{"formula": "CsHg2TlTe2Se2", "sg": "C2", "xc": "LAK", "remark": "doubtful", "hole eff. mass (directional harmonic avg.) [m₀]": 1.943}
{"formula": "Bi3SbS2Te4", "sg": "P1", "case": "neutral missing Te atom (V_Te) (next to 1 Bi and 2 Sb), pure-element reservoirs, 30-atom supercell", "xc": "rVV10", "defect formation enthalpy ΔHf [eV]": 1.4}
{"formula": "Hf5Ga2N3", "sg": "R-3m", "case": "neutral antisite Ga on the N sublattice (Ga_N) (site 1 of 2), pure-element reservoirs, 40-atom supercell", "xc": "DFT-PBEsol", "defect formation enthalpy ΔHf [eV]": 6.7}
{"formula": "plumboselite (Pb3SeO5)", "case": "Te-on-Se substitution (Te_Se), sublattice concentration 1/4", "xc": "optB88-vdW", "computed largest energy gap near the Fermi level [eV]": 2.620, "computed HOMO-LUMO energy gap ΔEHL [eV]": 2.620}
{"formula": "CdC4N2H4Cl2", "sg": "C2/m", "xc": "r²SCAN+D4", "computed largest energy gap near the Fermi level [eV]": 2.874, "computed HOMO-LUMO energy gap ΔEHL [eV]": 2.874}
{"formula": "4Hc-TaSe2", "sg": "P63mc", "case": "W substituting for Ta (site 1 of 2), 1 in 12", "xc": "rMS-RPBEl", "electronic density of states near the Fermi level (within about 0.4 eV) [states/eV per atom]": 0.629}
{"formula": "(100)-oriented InAl4As3Sb2 surface", "sg": "Imm2", "case": "film thickness 8.4 Å", "xc": "PBEsol+D3", "VBM depth below vacuum [eV]": 4.8}
{"formula": "Ca2PtAu", "sg": "Fm-3m", "case": "Na-on-Ca substitution (Na_Ca), sublattice concentration 1/16", "xc": "MS0", "electronic density of states near the Fermi level (within about 0.4 eV) [states/eV per atom]": 0.415}
{"formula": "HfTaSe2Te2", "sg": "Cm", "case": "sheet, 3 layers", "xc": "HSE03", "electronic density of states near the Fermi level (within about 0.2 eV) [states/eV per atom]": 0.403}
{"formula": "Mn6Ge2P", "sg": "P-62m", "xc": "DFT (LDA)", "remark": "doubtful: it includes the strain energy of another functional's geometry", "enthalpy of formation [eV/atom]": -0.1}
{"formula": "MgGeF4", "sg": "P1", "case": "sheet, 1 layer", "xc": "rVV10", "remark": "doubtful", "CBM effective mass [m₀]": 1.69}
{"formula": "Cd4ZnSeTe4", "sg": "I-4m2", "xc": "DFT-r2SCAN", "a [angstrom]": 4.508, "unit-cell parameter c [angstrom]": 32.01}
{"formula": "TlCuZrSe3", "sg": "Cmcm", "case": "neutral antisite Zr on the Tl sublattice (Zr_Tl), pure-element reservoirs, 36-atom supercell", "xc": "PET-OMat-S (machine-learned potential)", "defect formation enthalpy ΔHf [eV]": -0.2}
{"formula": "Pt3Sn4", "sg": "R-3m", "case": "Pb-on-Sn substitution (Pb_Sn) (7-fold site), dopant: Pb, 6.25%", "xc": "optB88-vdW", "electronic density of states near the Fermi level (within about 0.4 eV) [states/eV per atom]": 0.339}
{"formula": "Ca2GeS4", "sg": "P21", "case": "neutral S vacancy (site 1 of 4), 28-atom cell, from the pure elements", "xc": "PET-OMat-S (machine-learned potential)", "defect formation enthalpy ΔHf [eV]": 1.7}
{"formula": "Cu3AsS4", "sg": "P-43m", "case": "neutral missing S atom (V_S), pure-element reservoirs, 32-atom supercell", "xc": "DFT-HSE06", "remark": "doubtful: it includes the strain energy of another functional's geometry", "defect formation enthalpy ΔHf [eV]": 0.6}